DFT results

We ran r2SCAN on HSE06 geometries on Ag$_{i}$ in α-Al$_{2}$O$_{3}$ (R$\bar{3}$c, rhombohedral) (charge +2, spin 1/2, about Ci symmetry, nucleus: O with 4 Al at 1.92 to 2.10 Å and 1 Ag at 2.07 Å, 2.07 Å from the atom with the most spin, mean of 4 alike) (remark: the sign means little, as η is near 1) and found that its electric quadrupole interaction constant eQV_zz/h of O-17 is 2.68 MHz. When the Ti$_{Hf}$-Lu$_{Hf}$ complex in baddeleyite-type HfO$_{2}$ (charge +2, spin 3/2, about C1 symmetry, nucleus: O with 1 Ti at 1.83 Å, 1 Lu at 2.27 Å and 1 Hf at 2.32 Å, 2.55 Å from the atom with the most spin) is calculated with PBEsol on HSE06 geometries (remark: the sign means little, as η is near 1), the electric quadrupole interaction constant eQV_zz/h of O-17 is 2.30 MHz.